First-principles data

r2SCAN + defect scattering theory predicts that Sc_Cu in Cu (copper) in Fm3̄m has a residual resistivity in the dilute limit of 6.55 μΩ cm per at.%.
rev-vdW-DF2 predicts that aniline adsorbed on TiN(111), with a full layer of NH in the places of the next N (non-dissociative adsorption, θ = 1.08 nm⁻²) (remark: not checked against measurements; an idealized termination) has an adsorption energy (negative if bound) of -0.50 eV.
RPBE//r2SCAN+rVV10 predicts that Si0.5Ge0.5(100), with OH on each dimer's Si and H on its Ge, on alternate sides of the row, after replacing 3.3 OH per nm² by F (1.23 nm² cell) (remark: one random arrangement of the alloy; r2SCAN+rVV10 missed its lab check on level shifts) has a shift of the vacuum level from the unmodified surface (against the potential deep in the slab) of 0.99 eV.
scalar-relativistic ωB97M-V predicts that a neutral H atom interacting with a neutral Y atom in vacuum (head-on impact, CM-frame energies, lowest electronic state obtained) (remark: not checked against measurements) has a distance of closest approach (at 1 eV) of 1.268 Å, a distance of closest approach (at 3 eV) of 1.173 Å, a distance of closest approach (at 10 eV) of 0.979 Å, a distance of closest approach (at 30 eV) of 0.754 Å, a distance of closest approach (at 100 eV) of 0.518 Å and a distance of closest approach (at 300 eV) of 0.3258 Å.
r2SCAN-D4//ωB97X-D3(BJ) gives the gas-phase dissociative ionization e⁻ + BH2(SMe) → BH2 + SMe⁺ + 2 e⁻ (remark: not checked against measurements) a thermochemical threshold energy at 0 K of 13.70 eV.
ωB97M-V//r2SCAN+rVV10 predicts that the reaction [CHO2]* + Ru(EtCp)2 → EtCp* + [CHO2]Ru(EtCp) (Ru(EtCp)2 = bis(ethylcyclopentadienyl)ruthenium) at a full inhibitor layer of HCOOH (bound by HCOOH + NH2* → CHO2* + NH3; 4.3 per nm²) on amorphous Si3N4 with 4.3 NH2 and 4.3 NH per nm² (1.16 nm² cell) (remark: not checked against measurements; its edge-sharing tetrahedra may be unusually reactive; one patch of a glass that a learned potential made; the slab has a lower form) has a reaction energy (from the separated reactants to the adsorbed products) of 2.41 eV and a reaction energy (from the separated reactants to the separated products) of 3.28 eV.
ωB97M-V//ωB97X-D3(BJ) gives gaseous GaMe2(iBu) (name: isobutyldimethylgallium) (remark: the ion is at best metastable) a root-mean-square radius of the extra electron's orbital in the relaxed anion of 2.4 Å.
LAK on r2SCAN geometries gives an O atom (bonded to 2 In, 1 Ga and 1 Zn; 3.53 Å from the defect) at an O vacancy holding two H (charge +2; as one H on metal and a hydroxyl; the missing O was bonded to 2 In and 2 Zn; nearest metals In at 2.2 Å, In at 2.6 Å, Zn at 2.7 Å, Zn at 3.0 Å and In at 3.8 Å) in amorphous In-Ga-Zn oxide (In:Ga:Zn = 2:1:2) (remark: such values missed their lab check; a learned potential made the glass; the structure isn't a minimum in HSE06; the sign means little, as η is near 1) a quadrupole coupling C_Q of ¹⁷O of 0.65 MHz.
rev-vdW-DF2 predicts that SiFCH₃(ads) → SiCH₃(ads) + F(ads) on the Ru(0001) surface (remark: not checked against measurements) has a reaction energy (each species adsorbed separately) of 0.48 eV.
r2SCAN+rVV10 gives zinc blende GaN with Mg on 25% of the cation sites and Zr on 25% of the cation sites (stress-free, one quasi-random Ga24Mg12Zr12N48 cell) an effective coordination number of Ga of 3.9, a mean bond length of Ga of 1.965 Å, an effective coordination number of Zr of 4.0, a mean bond length of Zr of 2.064 Å, an effective coordination number of Mg of 3.9 and a mean bond length of Mg of 2.077 Å.
HSE06-D3(BJ)//r2SCAN+rVV10 predicts that the reaction O-H* + Mo(PhEt)2 → O-Mo(PhEt)(PhEt·H)* (Mo(PhEt)2 = bis(ethylbenzene)molybdenum) at a full inhibitor layer of ethanol (bound by EtOH + OH* → C2H5O* + H2O; 5.4 per nm²) on OH-terminated amorphous Al₂O₃ (7.2 OH nm⁻²) (1.11 nm² periodic slab model) (remark: not checked against measurements; a spectator ligand has slipped on or left its metal; from a constrained structure, not a true saddle; one patch of a glass that a learned potential made; the slab has a lower form) has a transition-state energy (relative to the separated reactants) of 2.87 eV and a shift of the transition-state energy by the inhibitor (inhibited less uninhibited surface, each at its best site) of 2.51 eV.
r2SCAN+rVV10 gives a (001)-oriented SrRuO₃/P4mm-PbTiO₃/SrRuO₃ heterostructure with SrO-terminated electrodes under short-circuit boundary conditions (17 cation planes thick, ending in TiO2, cubic perovskite SrRuO3 strained to fit the film, abrupt single-domain model, with Zr in place of all the outermost cations at its top interface, polarized away from the top interface) (remark: not checked against measurements) an out-of-plane strain in the film's middle (relative to the bulk at the same in-plane lattice) of -2.6 % and a mean out-of-plane polar cation-anion offset in the bulk of 0.41 Å.
HSE06 on r2SCAN geometries predicts that a Zn atom (neighbours O at 1.94, 1.95 and 1.97 Å; H at 1.78 Å; nearest metal Zn at 2.97 Å; 1.78 Å from the defect) at an O vacancy holding two H (charge 0; as two H on metals; the missing O was bonded to 2 In and 2 Zn; nearest metals In at 2.1 Å, Zn at 2.2 Å, Zn at 2.3 Å, In at 2.3 Å and Zn at 3.3 Å) in amorphous In-Zn oxide (In:Zn = 2:1) (remark: such values missed their lab check; a learned potential made the glass) has a quadrupole coupling C_Q of ⁶⁷Zn of 29.5 MHz and a field-gradient asymmetry η of 0.61.
r2SCAN with semicore states predicts that an In atom (bonded to 5 O at 2.04 to 2.43 Å) in a-InGaZnO₄ (cooling rate 3 K/ps) (defect-free, melt-quenched sample 2) (remark: such values missed their lab check, which had only other elements; a learned potential made the glass) has a quadrupole coupling C_Q of ¹¹⁵In of 231 MHz.
r2SCAN+rVV10 gives the reaction F(g) → F(surface) on initially bare Al(100), after adsorbing 25.1 F per nm² (1.27 nm² cell) (remark: this method missed its lab check; a rebuilt layer, which a real surface needn't reach) a mean reaction energy (from zero up to this coverage) of -5.87 eV.
transition-state theory on r2SCAN+rVV10 predicts that the reaction Mo(PhEt)2 → C16H19Mo* + H* (by C-H scission; Mo(PhEt)2 = bis(ethylbenzene)molybdenum) at a full inhibitor layer of butanal (bound by butanal → C4H7O* + ½ H2; 4.0 per nm²), less one molecule per cell, on bare W(110) (1.48 nm² cell, gas at 10 Pa) (remark: not checked against measurements; assumes that the H is carried off; with estimated vibrations) has a log10 of the net rate per site in s⁻¹, ignoring competing reactions (150 °C) of 4.1, a log10 of the net rate per site in s⁻¹, ignoring competing reactions (250 °C) of 3.3 and a log10 of the net rate per site in s⁻¹, ignoring competing reactions (350 °C) of 2.4.